| compound | symmetry | case | functional | remark | net spin moment [μB per atom] | observed |
|---|---|---|---|---|---|---|
| Mn$_{2}$AuZn | P4/mmm | ε = -2.25% along [001], all other strain components zero | DFT (PBE) | - | 0.00 | - |
| SmZnSi | P4/nmm | uniaxially strained by -3% along [100] | DFT (PBE) | - | 2.01 | - |
| Li2NiW2O8 | P-1 | -1% biaxial strain in the (010) plane | mBJ | - | 0.15 | - |
| MnPtNi$_{2}$ | Pmmm | - | WC | not the ground state | 0.95 | - |
| Ni | - | - | r2SCAN meta-GGA | - | 0.70 | saturation moment per atom 0.6 μB (bulk value) |
| ScAu$_{2}$NiO$_{4}$ | P$\bar{3}$m1 | - | DFT (PBE) | not the ground state | 0.12 | - |
| Fe$_{2}$CoPdNi$_{4}$ | C2/m | uniaxially strained by +0.75% along [010] | DFT (PBE) | - | 1.29 | - |
| Re$_{2}$SeTe$_{3}$ | P3m1 | - | rev-vdW-DF2 | - | 0.12 | - |